FePtNi (P3m1), (11-20) surface, 4.0 Å film | DFT (PBEsol) | surface formation energy: 2.37 J/m^2
rhombohedral Sb (R-3m), (0001) surface, 14.7 Å film | DFT (PBE) | surface formation energy: 0.16 J/m^2
C54-TiSi2(100) slab, 8.4 Å thick layer | RPBE (remark: doubtful: it includes the strain energy of another functional's geometry) | surface formation energy: 1.91 J/m^2
MgZn2O3 (Cmc21), (100) surface, 4.9 Å film | DFT (PBEsol) | surface formation energy: 1.12 J/m^2